| Formula | Space group | System | Functional | Calculated E_gap [eV] | measured |
|---|---|---|---|---|---|
| pyrochlore-type indium disilicate | - | - | DD-r²SCANH | 4.8 | - |
| Sn3HfO8 | Cmmm | -2.25% (100) biaxial strain | SCAN | 2.8 | - |
| Al3Ir2RuSc3 | P-62m | -2.4% uniaxial deformation along [0001] | BLYP | 0.0 | - |
| Ga3In2Sb5 | Cm | - | DFT-HSE06 | 0.5 | Ga0.6In0.4Sb (alloy, F-43m): band gap 0.4 eV (polycrystal, 300 K, electrical and optical) |
| C20H16Br4InS8Se8 | P-1 | under 1 GPa pressure | HSE06+D3(BJ) | 0.0 | - |
| Ag2S3 | R-3m | at 5 GPa | HISS | 0.0 | - |
| Ga5B3N7As | P3m1 | - | HSE12s | 0.0 | - |
| Ga4Sb3As7 | R3 | on the lattice of Ga4Al3As7 | revTPSS | 0.0 | - |
| ZnO (zinc oxide) | Pm-3m | - | PBEsol+SOC | 0.0 | ZnO (P63mc): band gap 3.37 eV (300 K) |
| SnBa3O5 | P-43m | at the lattice parameters of Ba3GeO5 | GW (G0W0 from HSE06) | 3.3 | - |
| VAg3F7 | Cm | at the lattice parameters of Ag3MnF7 | PBEsol+DMFT | 0.0 | - |
| cuprite copper(I) oxide | - | - | DFT-r2SCAN | 0.8 | band gap 2.0 eV (bulk) |